Simulation summary

Compound, Space group, Case, Functional, Energy relative to the unstrained cell [meV/atom], "Mean in-plane stress, positive in tension [GPa]"
AlBN2, P3m1, "+4.5% (0001) biaxial strain, out-of-plane dimension fixed", PET-MAD-S 1.6 (machine-learned potential), 57.83, 22.31